Calculated properties

Formula & Space group & Case & Method & Remark & Surface energy [J/m2] \\
\hline
Hf$_{2}$Ga(312) & I4/mcm & - & r²SCAN & - & 2.02 \\
Sc$_{2}$Zr$_{5}$O$_{13}$(02$\bar{2}$1) & R3 & - & r²SCAN & - & 1.23 \\
MgSnAsP(001) & I2$_{1}$2$_{1}$2$_{1}$ & - & r²SCAN & - & 0.76 \\
LiSiB(0001) & P6$_{3}$mc & - & r2SCAN+rVV10 & may be polar & 1.79 \\
GeSiTe3 & P-1 & (001) surface & r²SCAN & - & 0.03 \\
YAlO3 & Pnma & (010) surface & r²SCAN & - & 1.68 \\
V$_{13}$Re$_{2}$($\bar{2}$11) & P$\bar{1}$ & - & r²SCAN & - & 2.77 \\
Ca$_{4}$Bi$_{2}$O$_{9}$(10$\bar{1}$2) & P$\bar{3}$c1 & - & r²SCAN & - & 1.04 \\
Zr5Al3N & P63/mcm & (10-10) surface & r²SCAN & - & 1.73 \\
PuBi2 & Cmcm & (010) surface & r2SCAN+rVV10 & - & 0.84 \\
BaGe$_{7}$P$_{12}$(11$\bar{2}$0) & R$\bar{3}$ & - & r2SCAN+rVV10 & - & 0.87 \\
In$_{8}$As$_{7}$P(331) & F$\bar{4}$3m & - & r2SCAN+rVV10 & - & 0.87 \\